Simulation summary

According to rev-vdW-DF2, Sn3GeSe4 in Pm-3m (remark: doubtful: the cell and its end members may not have kept one structure) has an energy of mixing from SnSe and GeSe in the Fm-3m structure of 20.54 meV/atom.